According to PBEsol, a sheet of FeTe has a largest spin moment on one atom of 1.847 μB.
According to PBE+U, Rb2Co3CrF12 (C2/m) has a largest spin moment on one atom of 3.230 μB.
According to BLYP+U, Li2CoMn3O8 (R3m) (-0.5% biaxial strain in the (0001) plane) has a largest spin moment on one atom of 2.960 μB.
According to r2SCAN, MnS2 (Pa-3) (spins ferromagnetic) has a largest spin moment on one atom of 1.164 μB. Experimentally, MnS2 (pyrite, Pa-3) has an ordered moment of 5 μB (for Mn).
At the r2SCAN level, Sr5NiV4O14 (P1) shows a largest spin moment on one atom of 1.660 μB.
At the PBE+U level, Na3V4O8 (Pmmn) shows a largest spin moment on one atom of 1.840 μB.
According to r2SCAN, Mn2PbSb3O8 (Ama2) has a largest spin moment on one atom of 4.480 μB.
At the r2SCAN level, VCuCl2F (C2/m) (at 1.5 GPa) shows a largest spin moment on one atom of 2.596 μB.